monoclinic HfO2 in P2_1/c, Ta in an interstitial position (Ta_i), charge +2, spin 1/2, about C1 symmetry, nucleus: O with 1 Ta at 2.10 Å and 3 Hf at 2.13 to 2.21 Å, 2.1 Å from the atom with the most spin by DD-PBE0 on HSE06 geometries → isotropic ¹⁷O hyperfine coupling a -0.80 MHz, axial ¹⁷O hyperfine coupling b (A∥ = a + 2b) -5.42 MHz, quadrupole coupling eQVzz/h of ¹⁷O 2.03 MHz, net spin on the atom (in its Voronoi cell) 0.052 electrons